Computed values

At the PET-OMat-S+D3(BJ) (machine-learned potential) level, SbAsTe$_{3}$ [P1] shows an energy of formation of 0.0 eV per atom.
According to MACE-MPA-0 (machine-learned potential), NaLaTa2O6 [Fm-3m] has an energy of formation of -2.9 eV per atom.